Computed values

| crystal | space group | case | theory | result |
|---|---|---|---|---|
| LaYN<sub>2</sub> | P4/mmm | at the lattice parameters of YLuN<sub>2</sub> | LDA | mean NN distance 2.368 angstrom; average nearest-neighbor distance at the 6-coordinate La site 2.369 angstrom |
| CdZn3O4 | Cm | +2% uniaxial strain along [100], other dimensions held | PBE | mean NN distance 2.039 angstrom; minimum distance from Zn to its nearest neighbors 1.991 angstrom; longest center-to-vertex distance in the Zn coordination polyhedron 2.078 angstrom |
| Ge<sub>3</sub>TiO<sub>8</sub> | C2/m | at the lattice parameters of Ge<sub>3</sub>SiO<sub>8</sub> | r2SCAN | mean NN distance 1.849 angstrom; average nearest-neighbor distance at the 6-coordinate Ti site 1.905 angstrom |
| CuPt-ordered Ga<sub>2</sub>PAs | R3m | +1.5% biaxial (11-20) strain at constant perpendicular cell length | PBEsol | mean NN distance 2.402 angstrom; minimum distance from As to its nearest neighbors 2.439 angstrom; longest center-to-vertex distance in the As coordination polyhedron 2.479 angstrom |
| SnO (stannous oxide) | R-3m | at the lattice parameters of NiO | PBEsol | mean NN distance 2.060 angstrom; average nearest-neighbor distance at the 6-coordinate Sn site 2.060 angstrom |
| FeMnCaP<sub>2</sub> | I-4m2 | +2% biaxial (001) strain at constant perpendicular cell length | PBEsol | mean NN distance 2.382 angstrom; minimum distance from P to its nearest neighbors 2.207 angstrom; longest center-to-vertex distance in the P coordination polyhedron 2.207 angstrom |
| Bi<sub>2</sub>SnTe<sub>4</sub> | I-4m2 | at the lattice parameters of GeBi<sub>2</sub>Te<sub>4</sub> | PBE | mean NN distance 3.090 angstrom; average nearest-neighbor distance at the 6-coordinate Sn site 3.101 angstrom |
| ScInTl<sub>2</sub>F<sub>6</sub> | Fm-3m | at the lattice parameters of Tl<sub>2</sub>InGaF<sub>6</sub> | PBEsol | mean NN distance 2.269 angstrom; average nearest-neighbor distance at the 6-coordinate Sc site 1.993 angstrom |
| TiWZr<sub>2</sub>Si<sub>4</sub> | Pm | -2.4% axial strain along [100] at fixed cross-section | r2SCAN | mean NN distance 2.501 angstrom; minimum distance from Si to its nearest neighbors 2.382 angstrom; longest center-to-vertex distance in the Si coordination polyhedron 2.801 angstrom |
| NbV<sub>2</sub>TiO<sub>8</sub> | Cmmm | -1.5% biaxial (001) strain at constant perpendicular cell length | PBEsol | mean NN distance 1.927 angstrom; minimum distance from V to its nearest neighbors 1.897 angstrom; longest center-to-vertex distance in the V coordination polyhedron 1.962 angstrom |
| TaMoS4 | Pm | +2.4% biaxial strain in the (001) plane, other dimensions held | PBE+D3(BJ) | mean NN distance 2.439 angstrom; minimum distance from Mo to its nearest neighbors 2.433 angstrom; longest center-to-vertex distance in the Mo coordination polyhedron 2.438 angstrom |
| anti-NiAs-type niobium mononitride | - | +2.4% axial strain along [0001] at fixed cross-section | PBEsol | mean NN distance 2.214 angstrom; minimum distance from N to its nearest neighbors 2.214 angstrom; longest center-to-vertex distance in the N coordination polyhedron 2.214 angstrom |